compound  symmetry  theory  result
In3Ge  I4/mmm  r2SCAN  Fermi velocity averaged over the Fermi surface 11.09 10⁵ m/s; unscreened plasma energy averaged over polarisation directions 9.715 eV; Drude plasma frequency for light polarized in the basal plane 9.325 eV; ωp ∥ c 10.45 eV; mean ρ0 × λ over crystal directions 7.172 10⁻¹⁶ Ω m²; ρ0λ within the basal plane 7.563 10⁻¹⁶ Ω m²
V2SiO5  I4_1/amd  PBEsol  formation enthalpy -2.47 eV/atom